DFT results

Task: estimate the transition-state theory on optB88-vdW//r²SCAN+rVV10 (no better than guessing on published processes) result for the initial uptake of Ge2H6 with no inhibitor on (2×1)-reconstructed Si(100) with each dimer atom capped by a single Cl compared with amorphous SiO2 bearing 4.1 OH/nm² (precursor partial pressure 10 Pa) (remark: r2SCAN+rVV10 missed its lab check on sticking probabilities; first steps on ideal surfaces, not a film's selectivity; one patch of a glass that a learned potential made; the limits are for a further step that takes 1 s or no time; the slab has a lower form; this approach missed its lab check on selectivity; uptake on Cl-terminated Si may be too low).
Answer: decadic logarithm of the rate of uptake on Cl-terminated Si normalised to that on SiO2 (lower bound, 400 °C) -9.1, decadic logarithm of the rate of uptake on Cl-terminated Si normalised to that on SiO2 (lower bound, 500 °C) -9.6, decadic logarithm of the rate of uptake on Cl-terminated Si normalised to that on SiO2 (lower bound, 600 °C) -10.1, upper-bound log10 relative uptake rate on Cl-passivated Si with respect to SiO2 at 400 °C -1.2, upper-bound log10 relative uptake rate on Cl-passivated Si with respect to SiO2 at 500 °C -1.0 and upper-bound log10 relative uptake rate on Cl-passivated Si with respect to SiO2 at 600 °C -0.9